First-principles data

crystal  space group  system  theory  result  observed
NbRu$_3$O$_8$  Cmmm  -  GGA-PBE  energy of formation -1.48 eV/atom  -
Mg3FeB8  Cmmm  +1.5% biaxial strain in the (001) plane  GGA-PBE  lattice constant a 6.848 Å; lattice constant b 10.66 Å; lattice constant c 3.018 Å; density 3.245 g/cm³; mean distance to the nearest neighbour 1.970 Å; shortest distance from B to its first shell of neighbours 1.722 Å  -
MnPS$_3$  C2/m  -  PBE0  calculated band gap 3.48 eV  optical gap = 3.0 eV (monoclinic)
honeycomb Na$_2$IrO$_3$  -  -  CHGNet 0.3.0 (machine-learned potential)  volume 11.6 Å³/atom  -